First-principles data

1. amorphous In-Zn oxide (In:Zn = 5:1), In atom (bonded to 5 O; 3.78 Å from the defect) at an O vacancy holding one H (charge +1; as H on metal; the missing O was bonded to 4 In; nearest metals In at 2.0 Å, In at 2.4 Å, In at 2.5 Å, In at 2.7 Å and Zn at 3.1 Å): r2SCAN (remark: such values missed their lab check, which had only other elements; a learned potential made the glass) ¹¹⁵In quadrupolar coupling constant C_Q -119 MHz, quadrupolar asymmetry parameter ηQ 0.37
2. the reaction Co(tmeda)Cl2* → Co(tmeda)Cl* + Cl* on Si-terminated CoSi2(111), tmeda: tetramethylethylenediamine: r2SCAN+rVV10//rev-vdW-DF2 (remark: this method puts whole depositions too far uphill) reaction energy with each species adsorbed separately -0.11 eV
3. polar o-ZrO2 with 12.5% of the cations replaced by Sc and 3.12% of the O sites left vacant as compensation, (001) film at -2% biaxial strain, one quasi-random Zr28Sc4O62 cell: PBEsol (remark: not checked against measurements; the polar phase is strongly distorted; linear only in small fields) orientationally averaged static dielectric constant, clamped cell 37.2, εzz^S (static, z along the film normal) 60.7, κ along the long axis a (static, fixed strain) 22.6, clamped static relative permittivity along b 28.3, polar-axis (c) static dielectric constant, strain-clamped 60.7
4. clean GaAs(111)B(2×2) slab, reaction Ga(C2H5)3(g) → Ga(C2H5)2* + C2H5* (dissociative adsorption) at two atoms of one trimer (bare As and bare As), 1.66 nm² cell: RPBE//r2SCAN+rVV10 (remark: r2SCAN+rVV10 missed its lab check on barriers; other bonds change too) energy barrier of the reverse step 0.51 eV